Relaxed structures from a DFT study of Mg on Si's site at the Si core of the 90° Shockley partial in SiC (F-43m)

They can include metastable forms and reference structures, such as a clean host or a free molecule. Learned potentials proposed many of the starting structures, and made any amorphous part.

The defect in the dipole's cell (C288MgSi287, charge -2), relaxed in r2SCAN:
576
Lattice="15.0888 -15.1411 0.0158 16.9147 15.1411 -0.0209 0 0 12.3218" pbc="T T T"
Si 17.46 -12.286 0.011
C 12.054 -10.416 0.012
Si 13.837 -9.778 0.011
C 8.443 -7.882 0.019
C 13.823 -7.884 0.008
Si 15.608 -7.253 0.007
Si 10.241 -7.235 0.008
C 15.645 -5.363 0.006
C 20.926 -5.379 0.006
Si 22.699 -4.788 0.023
Si 6.6 -4.697 0.021
Si 12.088 -4.71 0.003
Si 17.431 -4.732 0.004
C 22.753 -2.9 0.024
C 27.845 -2.918 0.008
C 6.518 -2.828 0.022
C 12.195 -2.825 0.001
C 17.54 -2.844 0
Si 2.882 -2.193 0.009
Si 14.028 -2.193 0.004
C 2.615 -0.306 0.028
C 14.298 -0.315 0.004
Si 0.814 0.321 0.004
Si 10.907 0.452 0.034
C 16.277 2.212 -0.002
C 27.267 2.157 0.006
Si 18.075 2.843 -0.005
Si 29.044 2.83 -0.006
Si 12.801 2.879 -0.002
C 18.152 4.734 0.001
C 23.549 4.683 0.03
C 12.867 4.758 0.005
Si 25.351 5.335 0.006
Si 9.339 5.375 -0.009
Si 14.624 5.372 0.002
Si 19.947 5.355 0.005
C 9.339 7.24 -0.003
C 14.637 7.254 0.005
C 19.965 7.252 0.003
Si 11.102 7.845 0.021
Si 16.398 7.886 0
Si 21.754 7.889 0.008
C 11.081 9.713 0.047
C 16.363 9.775 -0.004
C 21.727 9.783 -0.002
Si 12.826 10.351 0.006
Si 18.129 10.411 -0.007
C 18.032 12.3 -0.015
Si 14.471 12.906 -0.017
Si 23.542 2.758 0.066
Si 24.523 -2.325 0.17
C 25.056 -0.501 0.606
C 26.59 -0.495 1.316
Mg 8.657 0.39 1.25
C 13.051 -12.936 1.547
Si 14.816 -12.296 1.55
C 14.738 -10.407 1.549
C 20.031 -10.368 1.531
Si 16.508 -9.772 1.548
C 11.13 -7.889 1.55
C 16.491 -7.884 1.546
C 21.774 -7.879 1.539
Si 12.929 -7.251 1.549
Si 18.262 -7.251 1.544
C 12.966 -5.354 1.549
C 18.292 -5.368 1.543
Si 20.066 -4.753 1.545
Si 14.77 -4.726 1.547
Si 9.366 -4.647 1.516
C 20.15 -2.868 1.539
C 14.88 -2.837 1.547
C 9.408 -2.728 1.459
Si 16.692 -2.203 1.538
Si 11.319 -2.144 1.527
C 22.173 -0.381 1.489
C 16.941 -0.317 1.525
Si 13.463 0.324 1.546
Si 18.759 0.311 1.498
Si 30.175 0.311 1.511
C 3.262 2.228 1.532
C 13.639 2.216 1.539
C 18.961 2.2 1.528
C 8.414 2.433 1.5
Si 15.412 2.845 1.539
Si 20.792 2.805 1.533
Si 4.993 2.896 1.513
Si 10.156 2.915 1.523
C 15.493 4.735 1.542
C 20.846 4.71 1.543
C 26.243 4.666 1.54
C 10.227 4.791 1.537
Si 6.702 5.398 1.51
Si 11.983 5.372 1.543
Si 17.27 5.366 1.54
C 17.289 7.259 1.541
Si 13.746 7.869 1.546
Si 19.07 7.892 1.541
C 13.714 9.749 1.549
C 19.04 9.787 1.537
Si 15.463 10.394 1.537
Si 20.824 10.434 1.536
C 15.371 12.28 1.524
Si 17.112 12.93 1.523
C 16.886 14.821 1.517
Si 11.131 -9.802 1.553
Si 23.546 -7.298 1.55
Si 7.547 -7.227 1.563
C 23.542 -5.445 1.559
C 7.552 -5.303 1.555
Si 25.291 -4.842 1.625
C 3.825 -2.812 1.558
Si 21.924 -2.272 1.554
Si 26.965 -2.331 1.555
Si 5.626 -2.149 1.573
C 5.36 -0.258 1.598
C 11.721 -0.304 1.577
Si 3.501 0.342 1.556
Si 26.268 2.729 1.553
Si 22.653 5.331 1.569
C 11.991 7.243 1.556
C 22.667 7.252 1.551
C 25.263 -2.996 1.715
C 24.383 2.107 1.657
Si 23.92 0.232 1.869
C 29.276 -0.337 3.01
Si 21.34 0.269 3.018
Si 27.402 0.264 2.963
Si 7.583 2.965 3.015
C 15.715 -12.927 3.088
Si 17.469 -12.289 3.09
C 12.05 -10.424 3.089
C 17.395 -10.403 3.086
Si 13.835 -9.782 3.087
Si 19.154 -9.764 3.08
C 8.442 -7.888 3.1
C 13.823 -7.889 3.086
C 19.131 -7.888 3.083
Si 15.608 -7.255 3.085
Si 20.896 -7.274 3.081
Si 10.237 -7.228 3.087
C 15.646 -5.366 3.084
C 20.903 -5.414 3.085
C 10.257 -5.308 3.078
Si 22.669 -4.847 3.092
Si 12.079 -4.699 3.089
Si 17.43 -4.734 3.082
Si 6.656 -4.632 3.1
C 22.677 -3.019 3.089
C 27.848 -2.904 3.102
C 12.165 -2.808 3.094
C 17.536 -2.847 3.078
C 6.647 -2.678 3.106
Si 2.871 -2.197 3.088
Si 14.015 -2.186 3.085
Si 19.324 -2.222 3.076
Si 8.631 -2.103 3.065
C 9.159 -0.364 3.131
C 2.628 -0.306 3.08
C 14.296 -0.303 3.101
C 19.55 -0.334 3.055
Si 0.829 0.322 3.067
Si 10.842 0.327 3.108
Si 16.099 0.324 3.08
C 11.007 2.228 3.064
C 16.284 2.213 3.075
C 21.658 2.157 3.096
C 27.242 2.162 3.065
C 5.819 2.356 3.075
Si 12.774 2.844 3.074
Si 18.081 2.84 3.071
Si 29.032 2.819 3.06
C 12.844 4.732 3.084
C 18.158 4.735 3.078
C 23.545 4.681 3.13
C 7.567 4.828 3.067
Si 25.352 5.329 3.089
Si 9.339 5.392 3.07
Si 14.612 5.357 3.081
Si 19.954 5.359 3.083
C 14.628 7.243 3.085
C 9.338 7.253 3.083
C 19.976 7.264 3.081
Si 11.106 7.842 3.1
Si 16.394 7.881 3.081
Si 21.771 7.907 3.087
C 11.091 9.699 3.13
C 16.359 9.77 3.077
C 21.761 9.827 3.078
Si 12.826 10.355 3.094
Si 18.125 10.407 3.074
C 18.025 12.296 3.065
Si 14.465 12.915 3.055
Si 6.043 0.507 3.215
Si 23.531 2.758 3.186
Si 24.357 -2.35 3.267
C 23.846 -0.514 3.731
Si 8.127 0.497 4.304
C 22.307 -0.501 4.404
C 26.733 -0.382 4.548
C 13.036 -12.94 4.622
Si 14.809 -12.302 4.626
C 14.733 -10.411 4.628
C 20.025 -10.36 4.634
Si 11.15 -9.781 4.631
Si 16.504 -9.775 4.626
C 11.141 -7.878 4.626
C 16.488 -7.888 4.625
C 21.772 -7.868 4.629
Si 18.259 -7.255 4.622
Si 23.545 -7.286 4.638
Si 7.543 -7.232 4.641
Si 12.936 -7.248 4.626
C 12.974 -5.355 4.622
C 18.287 -5.375 4.623
C 23.544 -5.428 4.645
C 7.548 -5.311 4.64
Si 20.06 -4.765 4.623
Si 9.37 -4.677 4.642
Si 14.774 -4.726 4.622
C 20.137 -2.891 4.62
C 3.804 -2.832 4.626
C 14.888 -2.839 4.619
Si 21.906 -2.328 4.611
Si 26.959 -2.274 4.632
Si 16.697 -2.203 4.619
Si 5.579 -2.145 4.63
C 16.945 -0.318 4.615
Si 3.424 0.334 4.642
Si 13.45 0.335 4.647
Si 18.742 0.315 4.599
Si 30.153 0.308 4.568
C 3.25 2.229 4.623
C 13.64 2.222 4.62
C 18.949 2.205 4.615
C 8.43 2.325 4.567
Si 15.418 2.844 4.615
Si 20.773 2.82 4.621
Si 26.338 2.807 4.638
Si 4.98 2.908 4.62
Si 10.187 2.894 4.596
C 15.493 4.735 4.621
C 20.839 4.72 4.627
C 26.279 4.709 4.623
C 10.212 4.767 4.61
Si 22.646 5.342 4.65
Si 6.695 5.41 4.602
Si 11.979 5.364 4.624
Si 17.272 5.364 4.619
C 11.986 7.234 4.638
C 17.288 7.255 4.62
C 22.663 7.257 4.633
Si 13.745 7.863 4.627
Si 19.068 7.887 4.621
C 13.715 9.74 4.628
C 19.035 9.78 4.615
Si 15.461 10.394 4.616
Si 20.816 10.424 4.616
C 15.368 12.285 4.602
Si 17.11 12.931 4.601
C 16.886 14.824 4.579
Si 25.3 -4.829 4.684
C 25.278 -2.975 4.74
C 9.408 -2.782 4.657
Si 11.296 -2.15 4.652
C 5.164 -0.283 4.676
C 11.63 -0.27 4.697
C 24.557 2.141 4.742
Si 24.988 0.258 4.954
C 7.796 -0.288 6.016
Si 21.514 0.26 6.047
Si 8.32 -2.141 6.109
C 19.64 -0.336 6.099
C 29.358 -0.341 6.124
Si 27.567 0.262 6.081
C 21.691 2.159 6.138
C 5.867 2.258 6.149
Si 7.587 2.933 6.109
C 7.572 4.794 6.135
Si 9.341 5.381 6.148
C 18.027 12.298 6.146
Si 14.47 12.906 6.143
C 15.703 -12.927 6.169
Si 17.456 -12.286 6.171
C 12.054 -10.418 6.172
C 17.39 -10.396 6.168
Si 13.837 -9.779 6.17
Si 19.145 -9.741 6.163
C 8.443 -7.885 6.181
C 13.824 -7.886 6.167
C 19.133 -7.865 6.164
Si 15.608 -7.254 6.166
Si 10.245 -7.246 6.171
Si 20.903 -7.249 6.165
C 15.646 -5.364 6.164
C 20.925 -5.375 6.169
C 10.279 -5.346 6.164
Si 22.699 -4.787 6.184
Si 6.601 -4.694 6.177
Si 12.093 -4.717 6.164
Si 17.432 -4.732 6.163
C 22.753 -2.899 6.185
C 27.844 -2.919 6.168
C 6.519 -2.808 6.174
C 12.204 -2.83 6.16
C 17.542 -2.844 6.158
Si 2.873 -2.194 6.172
Si 14.038 -2.196 6.162
Si 19.337 -2.219 6.151
C 2.605 -0.308 6.186
C 14.316 -0.315 6.163
Si 0.808 0.32 6.161
Si 16.102 0.321 6.151
Si 6.039 0.358 6.187
C 16.282 2.212 6.157
C 27.266 2.156 6.166
C 11.073 2.346 6.154
Si 18.078 2.842 6.155
Si 23.543 2.757 6.227
Si 29.043 2.828 6.154
Si 12.822 2.894 6.158
C 18.154 4.734 6.162
C 23.549 4.682 6.191
C 12.867 4.764 6.166
Si 25.351 5.332 6.168
Si 14.626 5.375 6.163
Si 19.948 5.355 6.166
C 9.338 7.241 6.159
C 14.635 7.255 6.167
C 19.965 7.253 6.164
Si 11.102 7.847 6.18
Si 16.398 7.886 6.161
Si 21.755 7.89 6.17
C 11.08 9.713 6.208
C 16.362 9.774 6.157
C 21.729 9.788 6.16
Si 12.826 10.351 6.167
Si 18.127 10.409 6.155
Si 24.523 -2.325 6.331
Si 10.924 0.494 6.28
C 25.057 -0.501 6.767
Si 8.821 0.502 7.33
C 26.591 -0.495 7.477
C 9.416 -2.739 7.621
C 8.449 2.319 7.633
C 13.049 -12.937 7.707
Si 14.812 -12.296 7.71
C 14.736 -10.407 7.71
C 20.023 -10.361 7.69
Si 11.133 -9.806 7.715
Si 16.505 -9.771 7.708
C 11.133 -7.896 7.712
C 16.489 -7.883 7.706
C 21.772 -7.878 7.7
Si 12.932 -7.257 7.709
Si 23.544 -7.297 7.712
Si 7.546 -7.227 7.723
Si 18.26 -7.249 7.705
C 12.972 -5.36 7.708
C 18.291 -5.366 7.704
C 23.541 -5.445 7.72
C 7.551 -5.299 7.713
Si 9.373 -4.661 7.675
Si 14.774 -4.729 7.706
Si 20.065 -4.749 7.707
C 20.149 -2.865 7.701
C 3.819 -2.814 7.718
C 14.888 -2.839 7.705
Si 21.924 -2.271 7.715
Si 26.965 -2.332 7.716
Si 11.345 -2.153 7.684
Si 16.7 -2.203 7.697
Si 5.607 -2.139 7.734
C 22.173 -0.38 7.65
C 11.771 -0.302 7.734
C 16.956 -0.318 7.683
Si 3.468 0.342 7.721
Si 13.513 0.325 7.713
Si 18.767 0.311 7.658
Si 30.171 0.31 7.67
C 3.251 2.231 7.692
C 13.651 2.22 7.7
C 18.964 2.201 7.689
Si 26.268 2.727 7.714
Si 15.424 2.848 7.701
Si 20.794 2.806 7.694
Si 4.976 2.908 7.676
Si 10.2 2.939 7.688
C 15.496 4.737 7.703
C 20.847 4.711 7.704
C 26.244 4.664 7.702
C 10.218 4.793 7.7
Si 22.654 5.331 7.73
Si 6.694 5.402 7.672
Si 11.986 5.374 7.707
Si 17.273 5.367 7.702
C 11.987 7.241 7.718
C 17.29 7.259 7.702
C 22.667 7.253 7.712
Si 13.745 7.869 7.708
Si 19.07 7.892 7.703
C 13.712 9.748 7.71
C 19.039 9.787 7.698
Si 15.461 10.393 7.698
Si 20.821 10.434 7.699
C 15.368 12.279 7.685
Si 17.108 12.93 7.685
C 16.879 14.821 7.675
Si 25.29 -4.842 7.787
C 5.297 -0.256 7.765
C 24.383 2.107 7.818
C 25.263 -2.996 7.876
Si 23.92 0.232 8.03
C 9.121 -0.275 9.041
Si 27.402 0.263 9.125
C 15.708 -12.926 9.248
C 17.39 -10.399 9.247
Si 13.835 -9.783 9.25
Si 19.148 -9.76 9.243
C 13.824 -7.89 9.249
C 19.128 -7.885 9.244
Si 15.608 -7.255 9.247
Si 20.893 -7.271 9.242
Si 10.239 -7.231 9.247
C 15.647 -5.367 9.246
C 20.901 -5.412 9.245
C 10.262 -5.312 9.235
Si 12.086 -4.707 9.245
Si 17.43 -4.733 9.245
C 12.18 -2.819 9.246
C 17.537 -2.846 9.242
Si 14.031 -2.19 9.246
Si 19.325 -2.221 9.239
Si 8.614 -2.095 9.194
C 2.602 -0.306 9.241
C 19.551 -0.333 9.218
C 29.276 -0.337 9.172
Si 0.815 0.322 9.228
Si 10.89 0.335 9.241
Si 16.117 0.323 9.238
Si 21.341 0.27 9.181
C 11.017 2.232 9.222
C 16.29 2.213 9.237
C 27.242 2.162 9.227
C 5.809 2.364 9.222
Si 12.788 2.848 9.239
Si 18.085 2.842 9.234
Si 29.032 2.818 9.223
Si 7.573 2.943 9.184
C 12.846 4.733 9.245
C 18.16 4.737 9.239
C 7.574 4.805 9.203
Si 25.352 5.33 9.249
Si 9.339 5.393 9.238
Si 14.615 5.358 9.244
Si 19.955 5.36 9.244
C 14.628 7.243 9.246
C 9.336 7.252 9.244
C 19.977 7.266 9.242
Si 16.394 7.881 9.243
Si 21.772 7.91 9.248
C 16.358 9.769 9.238
C 21.763 9.831 9.239
Si 18.124 10.407 9.236
C 18.022 12.295 9.226
Si 14.464 12.915 9.217
Si 17.461 -12.285 9.252
C 12.05 -10.425 9.252
C 8.443 -7.886 9.26
Si 22.668 -4.847 9.253
Si 6.655 -4.627 9.259
C 22.676 -3.019 9.25
C 27.847 -2.905 9.264
C 6.65 -2.665 9.255
Si 2.868 -2.195 9.254
C 14.328 -0.308 9.256
Si 6.01 0.509 9.35
C 21.659 2.158 9.258
Si 23.532 2.759 9.347
C 23.546 4.682 9.291
Si 11.105 7.841 9.265
C 11.09 9.697 9.291
Si 12.825 10.354 9.256
Si 24.357 -2.35 9.428
C 23.846 -0.514 9.892
Si 8.115 0.499 10.378
C 22.307 -0.502 10.566
C 26.733 -0.382 10.71
Si 30.153 0.308 10.732
C 8.425 2.319 10.71
C 16.884 14.824 10.745
C 13.036 -12.94 10.784
Si 14.808 -12.302 10.789
C 14.733 -10.411 10.791
C 20.024 -10.359 10.79
Si 11.15 -9.78 10.793
Si 16.504 -9.775 10.789
C 11.141 -7.876 10.788
C 16.488 -7.887 10.788
C 21.773 -7.873 10.779
Si 18.259 -7.255 10.785
Si 23.545 -7.288 10.8
Si 7.545 -7.226 10.8
Si 12.936 -7.247 10.788
C 12.973 -5.355 10.785
C 18.287 -5.374 10.786
C 23.543 -5.429 10.806
C 7.551 -5.301 10.798
Si 20.059 -4.765 10.785
Si 25.3 -4.83 10.845
Si 9.373 -4.659 10.787
Si 14.773 -4.727 10.785
C 20.136 -2.891 10.782
C 3.814 -2.825 10.785
C 14.886 -2.84 10.785
C 9.425 -2.746 10.776
Si 21.906 -2.328 10.773
Si 26.959 -2.274 10.794
Si 11.314 -2.156 10.798
Si 16.696 -2.202 10.783
Si 5.602 -2.12 10.803
C 5.134 -0.267 10.811
C 11.667 -0.296 10.795
C 16.944 -0.317 10.782
Si 3.406 0.342 10.794
Si 13.456 0.326 10.794
Si 18.741 0.316 10.764
C 3.243 2.235 10.779
C 13.639 2.214 10.78
C 18.949 2.206 10.778
Si 15.417 2.843 10.778
Si 20.773 2.821 10.783
Si 26.338 2.808 10.799
Si 4.978 2.909 10.78
Si 10.18 2.888 10.765
C 15.494 4.733 10.782
C 20.839 4.721 10.789
C 26.279 4.711 10.785
C 10.212 4.763 10.769
Si 22.647 5.344 10.811
Si 6.697 5.403 10.755
Si 11.978 5.36 10.789
Si 17.271 5.364 10.781
C 11.986 7.232 10.8
C 17.289 7.256 10.781
C 22.665 7.259 10.793
Si 13.745 7.862 10.789
Si 19.069 7.889 10.782
C 13.715 9.74 10.789
C 19.037 9.782 10.775
Si 15.461 10.394 10.777
Si 20.819 10.43 10.777
C 15.368 12.285 10.764
Si 17.111 12.931 10.763
C 25.278 -2.976 10.901
C 24.557 2.141 10.903
Si 24.988 0.258 11.115
C 7.729 -0.407 11.899
Si 8.318 -2.121 12.225
Si 21.512 0.26 12.21
Si 27.567 0.263 12.243
C 15.707 -12.927 12.332
C 17.393 -10.397 12.33
Si 19.151 -9.745 12.325
C 19.136 -7.868 12.325
Si 20.906 -7.255 12.323
C 10.272 -5.33 12.319
Si 19.335 -2.22 12.314
C 19.637 -0.336 12.264
C 29.359 -0.341 12.288
Si 6.07 0.348 12.291
Si 16.088 0.322 12.315
C 21.69 2.159 12.299
C 5.867 2.254 12.296
C 11.054 2.33 12.308
Si 7.593 2.927 12.292
C 7.568 4.803 12.278
